Calculated properties

HSE run on ScAlNb2O8 (C222) (remark: doubtful: it includes the strain energy of another functional's geometry) finished: excess enthalpy over a mechanical mixture of I-4m2 AlNbO4 and I-4m2 ScNbO4 = 15.11 meV/atom
GGA-PBEsol run on MgCuAs (P4/nmm) finished: a-axis lattice constant = 3.953 Å, c-axis lattice parameter = 6.245 Å [observed: a = 3.953, c = 6.225 Å (C38)]
r²SCAN run on Cu2HfP2 (P-3m1) finished: average DOS within approximately ±0.2 eV of the Fermi level = 0.104 states/eV per atom
SevenNet-l3i5 (machine-learned potential) run on KRb3NiHgO4 (Amm2) finished: cell volume per atom = 24.0 Å3/atom
WC run on In4Al2P3Sb3 (P3m1), neutral Sb vacancy (VSb) (next to 3 Al and 1 In), cell size N_atoms = 36 (remark: doubtful: the moment doesn't fit the electron count, so bands are partly filled on this k-mesh) finished: total spin magnetic moment of the cell = 0.546 μB, highest spin moment of any atom = 0.029 μB
GGA-PBE run on TaMo4 (0001) surface (R-3m), 18.2 Å thick layer finished: work function = 3.95 eV
GGA-PBE run on GeSiO4 (P-421m), (100) surface, 4.4 Å film finished: calculated bandgap = 3.67 eV
GGA-PBEsol run on gamma-MoC (P-6m2), (11-20) surface, 7.2 Å film finished: mean nearest-neighbour (NN) spacing = 2.100 Å, slab thickness between the outermost nuclei = 5.597 Å, minimum distance between any two atoms = 2.018 Å
PBE+D3(BJ) run on InGaSe2 (P63mc), sheet, 1 layer finished: mean nearest-neighbour (NN) spacing = 2.572 Å, z_max − z_min of the atomic positions = 5.129 Å, a-axis lattice constant = 3.889 Å
GGA-PBEsol run on B2 CoAl, neutral O in an interstitial position (O_{i}), supercell of 32 atoms, under aluminum-rich conditions (remark: doubtful) finished: ΔE_f = -0.02 eV
GGA-PBE run on ZrTa5C6 (100) surface (C2/m), 14.4 Å thick layer finished: average DOS within approximately ±0.2 eV of the Fermi level = 0.387 states/eV per atom
PET-MAD-S 1.6 (machine-learned potential) run on C14 SrMg2 (10-10) surface (P6_3/mmc), 5.6 Å thick layer finished: γ_surf = 0.57 J/m^2
RPBE run on WRe2S6, atomically thin sheet finished: E_f = -0.35 eV atom⁻¹
GGA-PBEsol run on ThCr2Si2-type BaRh2As2 (I4/mmm), neutral As vacancy (VAs), 25-atom cell, μ_i = μ_i(pure element) finished: ΔE_f = 2.50 eV
DFT-LDA run on Mo2S3Se (C2/m), sheet, 1 layer finished: calculated smallest direct gap = 1.695 eV
PBE+D3(BJ) run on Ge2Si5C (Pmm2) finished: average DOS within approximately ±0.4 eV of the Fermi level = 0.053 states/eV per atom
GGA-PBEsol run on MnFe2Ni9 (0001) surface (P-3m1), 12.1 Å thick layer finished: work function = 5.20 eV
revPBE run on CaAl2PbSi (11-20) surface (P3m1), 6.5 Å thick layer finished: electron affinity = 3.49 eV
DFT-LDA run on C15 HfZn2 (Fd-3m), neutral B interstitial, 24-atom cell, Zn-rich (remark: doubtful: it includes the strain energy of another functional's geometry) finished: ΔE_f = 0.98 eV
DFT-LDA run on NbMn (10-10) surface (R-3m), 6.0 Å thick layer (remark: doubtful: it includes the strain energy of another functional's geometry) finished: γ_surf = 2.46 J/m^2
GGA-PBEsol run on TiSi (010) surface (Cmmm), 10.3 Å thick layer finished: average DOS within approximately ±0.2 eV of the Fermi level = 0.718 states/eV per atom
SCAN run on HfSnO4 (P-4m2), Ta substituting for Sn, 1 in 4 (remark: doubtful) finished: total spin magnetic moment of the cell = 0.000 μB, highest spin moment of any atom = 0.000 μB
DFT-LDA run on layered Li2MnO3 (C2/m), Cd substituting for Li (site 2 of 3), 1 in 12 (remark: doubtful) finished: total spin magnetic moment of the cell = 0.002 μB, highest spin moment of any atom = 2.217 μB
PET-OMat-S (machine-learned potential) run on TiPtSi (001) surface (Pnma), 14.8 Å thick layer finished: γ_surf = 2.08 J/m^2
GGA-PBE run on B2 TiRu, neutral Ti vacancy (VTi), supercell of 32 atoms, under titanium-rich conditions finished: ΔE_f = 3.83 eV
GGA-PBE run on ordered Cd0.5Mg0.5WO4 (P2) finished: E_f = -2.13 eV atom⁻¹
vdW-DF-C09 run on CaTiN2 (I-42d) finished: E_f = -1.82 eV atom⁻¹
RPBE run on ordered Ga0.5Al0.5P (P-4m2), In-for-Al substitution (InAl), 1-in-8 replacement (remark: doubtful: it includes the strain energy of another functional's geometry) finished: ΔE_sub = 0.93 eV
PET-OMat-S (machine-learned potential) run on Sn5SiGe6 (P31m) finished: E_f = 0.04 eV atom⁻¹
GGA-PBE run on ordered Mg0.25Zn0.25Cd0.5O (Amm2) (remark: doubtful: it includes the strain energy of another functional's geometry) finished: excess enthalpy over a mechanical mixture of Amm2 MgZn3O4 and Amm2 MgCd3O4 = 3.973 meV/atom
GGA-PBE run on ordered InSb0.25As0.25P0.5 (P-42m) finished: calculated bandgap = 0.00 eV
GGA-PBEsol run on Sr2SbCl (P3m1), neutral Sb vacancy (VSb), cell size N_atoms = 36 finished: total spin magnetic moment of the cell = 0.999 μB, highest spin moment of any atom = 0.018 μB